DFT results

Crystal & Symmetry & Functional & Result \\
\hline
AlAgGeSe4 & I-4, #82 & r2SCAN+rVV10 & C11 54.4 GPa; C12 19.9 GPa; C13 34.9 GPa; C33 51.8 GPa; C44 25.4 GPa; C66 18.9 GPa \\
Mo2Ni6Ir & Fmmm & r²SCAN & bandgap calculated with spin–orbit coupling (SOC) 0.00 eV \\
SnNb5Ta2 & I4/mmm, #139 & r²SCAN & occupation n_5d per Ta atom 3.9; normalized first moment of the occupied Ta 5d projected density of states about E_F -1.76 eV; occupation n_4d per Nb atom 4.3; normalized first moment of the occupied Nb 4d projected density of states about E_F -1.77 eV; occupation n_5s per Sn atom 1.2; normalized first moment of the occupied Sn 5s projected density of states about E_F -8.33 eV \\
LiBH3 & C2/m, #12 & r²SCAN & calculated E_g (direct) 5.85 eV \\
Nb3CaSe6 & P63/mcm, #193 & r²SCAN & minimum niobium–selenium bond distance d_min 2.60 Å; minimum calcium–selenium bond distance d_min 2.91 Å \\
PtIr2Sc4 & R-3m, #166 & r²SCAN & interband ε_2 at 0.5 eV 17; interband ε_2 at 0.75 eV 17; interband ε_2 at 1 eV 23; interband ε_2 at 1.25 eV 24; interband ε_2 at 1.5 eV 25; interband ε_2 at 2 eV 27 \\
TiSe & P-6m2 & HSE06 & calculated band gap 0.00 eV \\
Bi2Sc5 & Cmcm, #63 & r²SCAN & atomic volume 24.6 Å3/atom \\
EuCa3N2I2 & Pm, #6 & r²SCAN & unsigned on-site spin magnetic moment (Eu, w/ SOC) 6.64 μB; net spin magnetic moment including spin–orbit interaction 6.98 μB per formula unit \\
ScTiMo2C3 & Cm & r²SCAN & absolute value of eQV_zz/h at the titanium nucleus 25.8 MHz; highest nuclear quadrupole resonance frequency of titanium 5.08 MHz \\
Cr2O2ClF & Pmm2, #25 & r2SCAN+U+rVV10 & hole effective mass along [010] 0.60 m₀; hole effective mass along a 3.2 m₀; hole effective mass along the c axis 29 m₀ \\
RhCuAgO4 & Imma, #74 & r2SCAN+U & average Bader charge of Ag 0.85 e; average Bader charge of Cu 1.20 e; average Bader charge of Rh 1.68 e; average Bader charge of O -0.93 e \\